DFT results

spinel MnSc2S4, Va_S (q = 0) defect, calculated in a cell of 28 atoms / GGA-PBEsol (remark: not the ground state; doubtful: the cell isn't fully relaxed) / cell spin magnetic moment 18.11 μB / maximum local spin moment 4.049 μB
Ga2BAs3 (#119), As_B (q = 0) defect, 54 atoms per supercell, pure elements as reference / r²SCAN (remark: doubtful) / formation enthalpy 0.45 eV
La2YScO6 (P21/c), (010) surface, 11.8 Å film / HSE / theoretical energy gap 4.57 eV
CuAgCs2Br3Cl3 (#42) / r²SCAN (remark: doubtful: the gap is so narrow that the bands may be crossed or inverted) / theoretical energy gap 0.07 eV
Pd2ZrSb (#194), Ga_Sb defect, substituted fraction x = 1/8 / HSE12s / density of states N(E) averaged over approximately EF ± 0.4 eV 0.435 states/eV per atom
NbHf4N4 (#87), N_i (q = 0) defect, calculated in a cell of 36 atoms / r²SCAN / density of states N(E) averaged over approximately EF ± 0.4 eV 0.291 states/eV per atom
(111)-oriented SnZr3 surface (#221), 7.6 Å slab / v2-sregTM / work function Φ 4.13 eV
Ni2HfB2 (#139) / HSE / density of states N(E) averaged over approximately EF ± 0.2 eV 0.355 states/eV per atom
AlPt5 (#12) / r2SCAN+SOC / density of states N(E) averaged over approximately EF ± 0.4 eV 0.714 states/eV per atom
SrFeB (P4/nmm), Ca substituting for Sr, 1 in 8 / GGA-PBEsol / a-axis length 3.685 angstrom / c 8.585 angstrom / doped-site bond distance d_avg, averaged over the 9 nearest neighbours 2.973 angstrom / relative change in volume per atom -1.167 %
SrPtAuAl5 (Imm2), (100) surface, 4.1 Å film / r²SCAN (remark: doubtful) / density of states N(E) averaged over approximately EF ± 0.2 eV 0.614 states/eV per atom
Sn7CdO8 (#25), two-dimensional (2D) nanosheet, thickness of 2 layers / HSE (remark: doubtful) / E_vac − E_CBM 4.27 eV
(110)-oriented AlCo2Ir surface (#123), 5.5 Å slab / HSE / magnetization M 1.15 μB per atom
MgCN2 (#166), Se_N defect, substituted fraction x = 1/32 / r²SCAN / cell spin magnetic moment 1 μB / maximum local spin moment 0.192 μB
RbNaTlBi (R3m) / TM (remark: doubtful: it includes the strain energy of another functional's geometry) / formation energy from the elements -0.24 eV/atom
(0001)-oriented Ni3Mn surface (#194), 8.1 Å slab / GGA-PBEsol / magnetization M 1.26 μB per atom
SrB2PtO6 (R-3), Ge substituting for B, 1 in 8 / BLYP / cell spin magnetic moment 1 μB / maximum local spin moment 0.568 μB
(100)-oriented ZnMnCr2F8 surface (#12), 3.4 Å slab / r²SCAN (remark: not the ground state) / work function Φ 4.43 eV
Hg4CdAs2I4 (#4), Va_As (q = 0) defect (site 1 of 2), 44 atoms per supercell, pure elements as reference / r²SCAN (remark: doubtful: it includes the strain energy of another functional's geometry) / formation enthalpy 1.85 eV
ZrHf5C4N2 (#156), Va_C (q = 0) defect (site 3 of 4), calculated in a cell of 48 atoms / HSEsol / density of states N(E) averaged over approximately EF ± 0.4 eV 0.172 states/eV per atom
Ni3RuSi4 (#146), Sb_Si defect (next to 6 Ni, 1 Ru and 6 Si), substituted fraction x = 1/16 / r²SCAN / density of states N(E) averaged over approximately EF ± 0.4 eV 0.295 states/eV per atom
(001)-oriented LaSr2F8 surface (#71), 12.1 Å slab / HSE / theoretical energy gap 0.00 eV
IrRh5Pt2Al8 (Fmmm) / HSE / theoretical energy gap 0.00 eV
Ga2CuHf6 (#189), Va_Ga (q = 0) defect, calculated in a cell of 27 atoms / r²SCAN / density of states N(E) averaged over approximately EF ± 0.4 eV 0.871 states/eV per atom
(11-20)-oriented Hf2CSb surface (#166), 5.1 Å slab / SOGGA / work function Φ 4.14 eV
(10-11)-oriented AlB2 surface (#191), 10.2 Å slab / LDA / work function Φ 4.50 eV
Cu2SiTe3 (#9) / HISS / theoretical minimum direct band gap 1.305 eV
Sc2C (P-3m1), Ti substituting for Sc, 1 in 18 / vdW-DF-cx / density of states N(E) averaged over approximately EF ± 0.4 eV 0.866 states/eV per atom
(100)-oriented ordered AgTe0.5S0.5 surface (#36), 8.9 Å slab / GGA-PBEsol / E_vac − E_CBM 4.08 eV
Mo2SSe2Te (P3m1), neutral Te vacancy, 24-atom cell / B3LYP / theoretical widest DOS gap near the Fermi level EF 1.413 eV / theoretical gap between the highest occupied and lowest unoccupied levels 1.413 eV
Chevrel-phase YMo6S8 (R-3), neutral Y interstitial, 30-atom cell / r2SCAN+rVV10 (remark: doubtful: the average over energy may be far from the value at the Fermi level itself, and can even change the other way) / density of states N(E) averaged over approximately EF ± 0.4 eV 0.188 states/eV per atom
Sn2Al2GaRhSc3 (#38) / GGA-PBEsol / volume 19.0 Å³ per atom